P replacing In near the interface of HfO2 on In-terminated InP(001), 3.6 Å into the InP from interface 1, the upper cation-terminated (001) face of InP against HfO2, at a site bonded to 4 P by HSE06 (remark: one site in one model; a metastable level; includes a wider rearrangement of the stack; its depth differs with its charge; this method missed its lab check) -> E_t − E_v (+2/+1), InP 1.21 eV, conduction band minimum of InP minus the (+2/+1) charge transition level 0.11 eV, Fermi level above the amorphous HfO2 VBM at which charge states +2 and +1 have equal formation energy 2.99 eV, depth of the (+2/+1) defect level below the conduction band edge of amorphous HfO2 2.56 eV, E_t − E_v (+1/0), InP 1.06 eV, conduction band minimum of InP minus the (+1/0) charge transition level 0.26 eV